A C substitutional on N (CN) (next to 3 Ga and 1 Sc) in hexagonal Ga2N3Sc (space group P63mc) (substituted fraction x = 1/24) was studied in vdW-DF-cx, where its net spin magnetization integrated over the cell equals 1 Bohr magnetons and its maximum local spin moment equals 0.334 Bohr magnetons.

monoclinic AlGa3In4N8 (space group Pm) was studied in DFT-PBE, where its directionally averaged hole effective mass (harmonic mean) equals 0.213 m₀ and its mixing energy relative to InGaN2 and InAlN2 in the Pm structure equals -2.867 meV/atom.

Within PET-OMat-S (machine-learned potential), the (0001) surface of layered hexagonal AlN (space group P63/mmc) (18.8 Å film) is found to have a γ_surf of 0.75 J m⁻².

Si substituting for Al in BAlN2 (space group P-4m2) (under -1% of biaxial strain in the (001) plane (on the ordered crystal's own axes), 1 in 8) was studied in r²SCAN+D3(BJ) (remark: doubtful: it includes the strain energy of another functional's geometry), where its substitution energy E_sub equals 2.38 eV.

A neutral Si vacancy (10-fold site) in HfTiSi4 (space group F222) (36-atom cell) was studied in DFT-PBEsol, where its D(E) averaged from about 0.4 eV below to about 0.4 eV above EF equals 0.414 states/eV per atom.

trigonal Al2NP (space group P3m1) was studied in HSEsol, where its theoretical band gap equals 0.18 eV.

monoclinic Cd6SSe4Te (space group Cm) was studied in MACE-MPA-0 (machine-learned potential), where its volume per atom equals 30.6 A^3/atom.

Within rev-vdW-DF2, the trigonal Co2NiSi6(11-20) surface (space group P-3m1) (3.8 Å thin film) is found to have a theoretical band gap of 0.00 eV.